Calculated properties

## Bi₂MgSn (#59)
r2SCAN results
formation energy: 0.01 eV per atom

## Au₃S₃TaTe (#160)
LDA results
hole mass (harmonic mean over directions): 0.432 m_e